Calculated properties

r²SCAN+rVV10 predicts that the reaction SiH3(g) + H* → SiH4(g) (abstraction by a radical) at a surface Si atom on H-covered Si(111) (1.15 nm² cell) (remark: not checked against measurements) has a reactant adsorption energy (negative if bound) of -0.14 eV, a ΔE_rxn (separated reactants → separated products) of -0.50 eV, a ΔE (separated reactants → adsorbed products, before desorption) of -0.65 eV and a desorption energy E_des of the gaseous product of 0.14 eV.

r²SCAN+rVV10 predicts that the etch step (*O)3Si(CF3) + H2O(g) → (*O)3Si(OH) + CHF3(g) (H2O replacing CF3) on α-cristobalite SiO₂(101) surface with 4.9 single silanols/nm² (lateral cell size: 1.63 nm²) (remark: not checked against measurements) has a reactant adsorption energy (negative if bound) of -0.58 eV, a ΔE (separated reactants → separated products) of -1.50 eV, an energy of the adsorbed products relative to the separated reactants of -1.83 eV and a desorption energy of the gas-phase product of 0.33 eV.